Computed values

According to PBEsol, Cs₂YAgCl₆ (space group Fm3̄m) has an electron band mass of 0.37 mₑ.
According to PBEsol, Sr₂HfTiO₆ (space group Amm2) (+4.5% [001]/[100] shear strain) has an electron band mass of 2.18 mₑ.
According to LDA, Pb3STe2 (space group I4/mmm) (+0.8% biaxial strain in the (001) plane) has an electron band mass of 0.15 mₑ.
At the vdW-DF-C09 level, Sr₂SeSO₂ (space group Cc) shows an electron band mass of 0.71 mₑ.
According to PW91, Ba₂ZrTiO₆ (space group Pmm2) has an electron band mass of 0.78 mₑ.
At the PBEsol level, Li₆NbAsO₈ (space group P2) (+2% strain applied along the [010] axis) shows an electron band mass of 1.38 mₑ.
According to PBEsol, Ba₂TiSnO₆ (space group Fm3̄m) has an electron band mass of 0.47 mₑ.
According to AM05, GaAl₂Sb₃ (space group Imm2) has an electron band mass of 0.05 mₑ.
At the BLYP level, ordered Hf₀.₅Zr₀.₅O₂ (space group Pc) ((001) biaxial strain, ε∥ = -4.5%, ε⊥ = 0) shows an electron band mass of 1.04 mₑ.
At the rev-vdW-DF2 level, WMoSe4 (space group P-6m2) shows an electron band mass of 0.53 mₑ.
At the PBE level, MgCdW₂O₈ (space group P2) (+3.6% strain applied along the [001] axis) shows an electron band mass of 2.23 mₑ.
At the LDA level, Cd₆S₃Se₂Te (space group Cm) (+0.5% strain applied along the [100] axis) (remark: doubtful: the gap is so narrow that the bands may be inverted) shows an electron band mass of 0.06 mₑ.
At the rev-vdW-DF2 level, GaBN₂ (space group Pmm2) shows an electron band mass of 0.47 mₑ.
According to PBEsol+D3(BJ), Mg₃Cd₃SeTe₅ (space group P3m1) (+3% [112̄0]/[11̄00] shear strain) has an electron band mass of 0.11 mₑ.
According to SCAN, ordered Hf₀.₂₅Ti₀.₇₅O₂ (space group P2/m) (remark: doubtful) has an electron band mass of 0.92 mₑ.
According to LDA, Sn₅MgO₆ (space group P4mm) ((001) biaxial strain, ε = +2.25%) has an electron band mass of 0.31 mₑ.
According to TPSS, MgScGaO₄ (space group R3m) (+4.5% strain applied along the [0001] axis) has an electron band mass of 0.39 mₑ.
According to PBE, GeZrO₄ (space group R3̄m) (in the unit cell of HfZrO₄) has an electron band mass of 0.39 mₑ.
According to r2SCAN, SnWO5 (space group I4mm) has an electron band mass of 1.34 mₑ.
According to LDA, h-BN (space group P6₃/mmc) (-3% strain applied along the [112̄0] axis) has an electron band mass of 0.51 mₑ.
According to rev-vdW-DF2, W3MoSe5Te3 (space group P3m1) has an electron band mass of 0.48 mₑ.
According to PBE+U, NaMnF₃ (space group Pm3̄m) has an electron band mass of 0.55 mₑ.
According to r2SCAN, InGaZnO₄ (space group R3m) ((0001) biaxial strain, ε = +2%) has an electron band mass of 0.22 mₑ. When unstrained InGaZnO4 (amorphous) is measured, the electron mass is 0.34 m_e.
According to PBE, HfO2 (space group Pca21) (+1.5% shear strain between [100] and [010]) has an electron band mass of 1.94 mₑ.
According to PBE, ordered Ga₀.₃₇₅Al₀.₆₂₅N (space group Cm) ((001) biaxial strain, ε = -0.5%) has an electron band mass of 0.30 mₑ.
According to LDA, ordered Sn₀.₅Si₀.₅O₂ (space group Cc) has an electron band mass of 0.90 mₑ.
At the PBEsol level, Ga5PSb4 (space group I-4) shows an electron band mass of 0.02 mₑ.
At the PBE level, bronze-phase TiO₂ (+3.6% axial strain along [001] at fixed cross-section) shows an electron band mass of 1.80 mₑ. Measurements on unstrained TiO2 (anatase, I41/amd) find an electron mass of 1 m_e (smallest effective mass, slightly oxygen-deficient).
At the PBE level, GeO₂ (space group Pccn) ((001) biaxial strain, ε = +4.5%) shows an electron band mass of 0.36 mₑ.
According to PBE, InAlPAs (space group Pmm2) (-2% strain applied along the [100] axis) (remark: doubtful) has an electron band mass of 0.11 mₑ.
According to SCAN, Ge₂ZrTiO₆ (space group P4mm) has an electron band mass of 0.43 mₑ.
According to PBEsol, GeSiO4 (space group P21/c) (+1% uniaxial strain along [010], other dimensions held) has an electron band mass of 0.35 mₑ.